Calculated properties

Ge2As2Te5 (P-3m1) by rVV10 → volume 29.1 Å³ per atom
TiCoIrAl (Pmmm) by PBEsol+SOC → net magnetic moment 0.21 μB per atom
NaCdPTe4 (I-4) by PBEsol → mean electron effective mass 1.78 electron masses
tetragonal Ca4AsSbO (No. 107) by r2SCAN (remark: without LO-TO splitting) → highest zone-center phonon frequency 379 cm⁻¹
monoclinic aluminium niobate (No. 13) by r2SCAN → lattice constant a 4.541 Å, lattice constant b 5.450 Å, lattice constant c 4.867 Å, density 5.072 g/cm³, mean distance to the nearest neighbour 1.891 Å, β of the conventional cell 91.88 °
tetragonal LaTaAsO (No. 129) by MACE-MPA-0 (machine-learned potential) → lowest optical phonon at the zone centre (negative if imaginary) 62.08 cm⁻¹
tetragonal cadmium aluminum oxide (No. 111), fixed CdGa2O4 cell by r2SCAN → mean distance to the nearest neighbour 1.864 Å, mean distance from the Al site to its 4 nearest neighbours 1.800 Å
LaBiRuAlO6 (R3), at 12 GPa by WC → calculated band gap 0.00 eV
HfZr2Cu (P4/mmm) by r2SCAN+D3(BJ) → volume 19.6 Å³ per atom
monoclinic CuV2Te4 (No. 12) by HSE06 → volume 23.5 Å³ per atom
orthorhombic Ca2HfOS3 (No. 71) by MACE-MPA-0 (machine-learned potential) → bulk modulus 83 GPa
tetragonal NbCu2Pt (No. 123) by HSE06 → density of states within about 0.2 eV of the Fermi level 0.755 states/eV per atom, mean Fermi velocity 4.619 10⁵ m/s
cubic Zr3MnO (No. 221), under uniaxial strain of -1% in the [110] direction by PBEsol+U (remark: doubtful) → volume 17.3 Å³ per atom
orthorhombic molybdenum monophosphide (No. 63) by HSE06 → formation energy -0.40 eV per atom
HfNbMo2 (Fm-3m) by PBEsol+DMFT → largest lasting moment of a d shell in the paramagnet 0.160 μB, largest instantaneous moment of a d shell 1.772 μB, mass enhancement of the quasiparticles 1.109
orthorhombic Al4NP2As (No. 25) by HSE06 → calculated smallest direct gap 1.548 eV
orthorhombic Hf3MoN4 (No. 25) by r2SCAN+rVV10 → formation energy -1.63 eV per atom
orthorhombic Rh5Sb3 (No. 65) by PBEsol → formation energy -0.25 eV per atom
CrMo2Ru6Si3 (Immm) by LDA (remark: doubtful: it includes the strain energy of another functional's geometry) → formation energy -0.19 eV per atom
orthorhombic Mn4GaAl (No. 65) by r2SCAN (remark: without LO-TO splitting) → highest zone-center phonon frequency 370 cm⁻¹
cubic Ta3Ga (No. 223) by AM05 → density of states within about 0.2 eV of the Fermi level 1.401 states/eV per atom
HfTiGe2 (R-3m) by HSE06 → calculated band gap 0.00 eV
trigonal KLuSe2 (No. 164), -2% equibiaxial strain in (10-10) by PBEsol → volume 26.6 Å³ per atom
CuInCl4 (I-4) by LDA (remark: doubtful) → hole mass (harmonic mean over directions) 4.006 m_e
epsilon-Ti2N (P42/mnm) by HSEsol → calculated band gap 0.00 eV
Sc4S3O4 (Amm2) by PBEsol → highest zone-centre vibration of the computed cell 596.0 cm⁻¹
tetragonal Al8NP7 (No. 115), at 6 gigapascals by r2SCAN → volume 17.9 Å³ per atom
rhombohedral Y2In2S (No. 166), ε_biax = +2% in the (0001) plane, all other strains zero by PET-MAD-S 1.6 (machine-learned potential) → lowest optical phonon at the zone centre (negative if imaginary) 38.58 cm⁻¹
trigonal Ti2TaS5Se (No. 156), at 1.5 gigapascals by HSE06+D3(BJ) → density of states within about 0.2 eV of the Fermi level 0.231 states/eV per atom
triclinic InB4PSb2As2 (No. 1) by r2SCAN+rVV10 → volume 17.1 Å³ per atom
orthorhombic Ag2ZnSiS4 (No. 31), -1% equibiaxial strain in (001) by PET-OMat-S (machine-learned potential) → volume 21.0 Å³ per atom
tetragonal NbMoPd (No. 129), +2% equibiaxial strain in (001) by TM → density of states within about 0.2 eV of the Fermi level 0.720 states/eV per atom, energy relative to the unstrained cell 12.98 meV/atom, mean in-plane stress, positive in tension 6.799 GPa